Simulation summary

When IrCoTi2As2 (Pm) is calculated with r2SCAN shifted to the HSE06 gap, the calculated offset of the absorption onset above the band gap is 0.65 eV, the photon energy hν at the 10 per micron onset of direct absorption is 2.38 eV, the direct contribution to the absorption coefficient at 589 nm is 1.8 per μm and the maximum theoretical PV efficiency for a 0.5-micrometer-thick absorber (direct absorption only) is 14.6 %.
We ran DFT (r2SCAN) on Rh4Ni (Immm) and found that its ρλ product along the least favorable axis is 6.30 ×10⁻¹⁶ Ω m² and its charge-current spin polarization P_j is -30 %.
When Ga4Rh5Ni (P4/mmm) is calculated with DFT (r2SCAN), the d_NN(Rh–Ga) is 2.54 angstrom and the d_NN(Ni–Rh) is 2.57 angstrom.
We ran r2SCAN+rVV10 on C12H26Cl2N6O12Pd (P-1) and found that its Bader partial charge averaged over N sites is -0.55 e, its Bader partial charge averaged over H sites is 0.14 e, its Bader partial charge averaged over Pd sites is 0.74 e, its Bader partial charge averaged over C sites is 0.23 e, its Bader partial charge averaged over O sites is -0.86 e and its Bader partial charge averaged over Cl sites is 3.30 e.
When V2WCr6 (R-3) is calculated with DFT (r2SCAN), the V 3d PDOS per atom integrated over occupied states is 3.9, the occupied V 3d band center relative to the Fermi level is -1.38 eV, the W 5d PDOS per atom integrated over occupied states is 5.1, the occupied W 5d band center relative to the Fermi level is -2.33 eV, the Cr 3d PDOS per atom integrated over occupied states is 5.1 and the occupied Cr 3d band center relative to the Fermi level is -1.87 eV.
When In5Rh6La (Cmmm) is calculated with DFT (r2SCAN), the interband imaginary permittivity ε″ at 3 eV is 13 and the interband imaginary permittivity ε″ at 5 eV is 9.7.
We ran r2SCAN+rVV10 on C12H13BF2O4 (P-1) and found that its electron effective mass along a direction 18° from [1−10] is 9.2 m_0 and its electron effective mass m_e* at 18° from c is 27 m_0.
We ran DFT (r2SCAN) on CuPS (Pnma) and found that its volume-normalized absorption cross section of a small nanosphere in water (400–700 nm) is 5.9 μm²/μm³ and its volume-normalized absorption cross section of a small nanosphere in water (700–1350 nm) is 1.7 μm²/μm³.
We ran DFT (r2SCAN) on PtCa2Ge (P2_1/m) and found that its stiffness coefficient c44 is 13.0 GPa, its stiffness coefficient c55 is 24.0 GPa, its stiffness coefficient c66 is 18.1 GPa, its stiffness coefficient c15 is -1.8 GPa, its stiffness coefficient c25 is -14.8 GPa and its stiffness coefficient c35 is -6.8 GPa.
We ran r2SCAN+rVV10 on Rb3Y2ZrS6 (C2/m) and found that its interband imaginary permittivity ε″ at 3 eV is 0.45 and its interband imaginary permittivity ε″ at 5 eV is 3.1.
When Rh2Ca2As (Fdd2) is calculated with DFT (r2SCAN), the formation energy from the elements is -0.82 eV/atom.
When Rh6V5Ge (Immm) is calculated with DFT (r2SCAN), the mean atomic volume is 13.6 Å^3/atom.
We ran DFT (r2SCAN) on AlGa4Mg2 (I4/mmm) (remark: metallic, and in good metals electrons carry most of the heat) and found that its bulk-to-shear modulus ratio is 1.80, its longitudinal wave speed c_L is 4.98 km s⁻¹, its sound velocity v_T (shear mode) is 2.81 km s⁻¹, its mean sound velocity v_m is 3.13 km s⁻¹, its characteristic Debye temperature Θ is 351 K and its minimum lattice thermal conductivity κ_min is 0.84 W m-1 K-1.
We ran DFT (r2SCAN) on InRh2La (P4/mmm) and found that its interband imaginary permittivity ε″ at 0.5 eV is 26, its interband imaginary permittivity ε″ at 0.75 eV is 35, its interband imaginary permittivity ε″ at 1 eV is 40, its interband imaginary permittivity ε″ at 1.25 eV is 42, its interband imaginary permittivity ε″ at 1.5 eV is 39 and its interband imaginary permittivity ε″ at 2 eV is 17.
We ran r2SCAN+rVV10 on HfGaKCl6 (P-31c) and found that its electron band mass is 1.50 m_0.
We ran DFT (r2SCAN) on Zn4PdHf5 (P4/mmm) and found that its net magnetic moment μ is 0.00 Bohr magnetons per atom.